Computed values

Compound	Symmetry	Case	Theory	Result
SnMnCs2S4	Fddd	-	r2SCAN+rVV10	me* along a 0.43 mₑ; c-axis electron effective mass 0.52 mₑ; electron effective mass along the b axis 0.54 mₑ
hexagonal close-packed Ru	-	-	DFT (r2SCAN)	real dielectric function ε1(633 nm) 10; imaginary permittivity ε″ at 633 nm 59
Sn8FeLa4	Pmm2	119Sn Mössbauer resonance	DFT (r2SCAN)	site-averaged isomer shift δIS (CaSnO3 or SnO2 reference) 2.15 mm/s
NpAgTlCl6	P-31c	-	r2SCAN+U	mean atomic volume 32.5 Å³/atom
RbAgTcF6	P-31c	-	DFT (r2SCAN)	calculated Eg 2.61 eV
Mn4Mg3O7	Immm	-	r2SCAN+U	elastic modulus c44 103 GPa; elastic modulus c55 69.1 GPa; elastic modulus c66 104 GPa
Co4CsCl8	P3	-	r2SCAN+U+rVV10	energy above the hull (EAH) 137 meV atom⁻¹; density 3.33 g/cm^3
GaCs3Te3	C2/m	-	r2SCAN with spin–orbit coupling	valence-band spin splitting Δv 0.00 meV; spin-splitting parameter α of the valence band 0.00 eV Å; conduction-electron spin splitting 0.00 meV; spin-splitting strength α in the conduction band 0.00 eV Å
VYCa2O6	P2_1/c	-	DFT (r2SCAN)	elastic modulus c46 11.8 GPa
Ga2PtRhSr	I-4m2	-	DFT (r2SCAN)	elastic modulus c11 151 GPa; elastic modulus c12 68.2 GPa; elastic modulus c13 60.3 GPa; elastic modulus c33 116 GPa; elastic modulus c44 51.5 GPa; elastic modulus c66 64.6 GPa
Y2Pd4ZnSi3	P-4m2	-	DFT (r2SCAN)	4d-projected local density of states at the Fermi level per eV per yttrium atom 0.74; 4d-projected local density of states at the Fermi level per eV per palladium atom 0.26; 3d-projected local density of states at the Fermi level per eV per zinc atom 0.012; 3p-projected local density of states at the Fermi level per eV per silicon atom 0.43
Mn2K3Cl7	I4/mmm	-	r2SCAN+U+rVV10	calculated derivative of the smallest direct gap with respect to ln V 1.67 eV; volume scaling exponent of the magnetic moment 0.09; bulk modulus under hydrostatic loading 29.4 GPa
CaCrRuP2	I-4m2	-	DFT (r2SCAN)	color coordinate L* 72; a* 2; CIE b* 2; C* (CIELAB color) 3
PdCuO2	Pmmm	-	DFT (r2SCAN)	average spin moment ms per Cu site including the moments it induces 0.76 μ_B
TaRu2Ge	I4/mmm	-	DFT (r2SCAN)	unscreened Drude plasma energy 4.35 eV; lowest unscreened intraband plasma energy over electric-field directions 2.16 eV; lowest bulk plasmon energy 22.37 eV; total solar absorptance of an opaque surface 47 %; T_lum (film thickness 10 nm) 17 %; width of the hyperbolic region 0.69 eV
Co2SiP4O14	C2/c	-	r2SCAN+U shifted to the HSE06 gap	static refractive index n(0) 1.62; high-frequency dielectric constant 2.63; refractive index n (λ = 589 nm) 1.63; zero-frequency electronic birefringence Δn(0) 0.031; optical anisotropy Δn (589 nm) 0.033; Abbe coefficient 72
MnSnF4	I41md	-	r2SCAN+U	mean atomic volume 15.9 Å³/atom
NiY	Cmcm	-	DFT (r2SCAN)	width of the hyperbolic region 0.00 eV; average imaginary part of the interband relative permittivity (800–2500 nm) 32
TaCuBa2S5	Cmc2_1	-	DFT (r2SCAN)	magnitude of the Ta quadrupole coupling constant 2902 MHz; highest NQR transition frequency for Ta 621 MHz
ordered Hg0.8Cd0.2Se	I-4m2	-	r2SCAN+rVV10	g(EF) 0.004 per eV per atom
Zn9Ag2Sr	R-3m	-	DFT (r2SCAN)	elastic modulus c11 133 GPa; elastic modulus c12 59.1 GPa; elastic modulus c13 44.0 GPa; elastic modulus c33 158 GPa; elastic modulus c44 30.7 GPa; elastic modulus c14 2.9 GPa
Ru6CaAs4	P-6m2	-	DFT (r2SCAN)	mean atoms-in-molecules (AIM) basin volume for Ca 12.2 Å3; mean atoms-in-molecules (AIM) basin volume for Ru 15.8 Å3; mean atoms-in-molecules (AIM) basin volume for As 15.4 Å3
Zn2Au2Ba3Sb4	P-3m1	-	r2SCAN+rVV10	Ba 5p orbital occupancy per atom 6.0; barycentre of the filled part of the Ba 5p band referenced to the Fermi energy -14.03 eV; Au 5d orbital occupancy per atom 9.8; barycentre of the filled part of the Au 5d band referenced to the Fermi energy -4.98 eV; Zn 3d orbital occupancy per atom 10; barycentre of the filled part of the Zn 3d band referenced to the Fermi energy -7.69 eV
Cs2V3O8	P4bm	-	hybrid DFT (HSE06)	calculated Eg 3.08 eV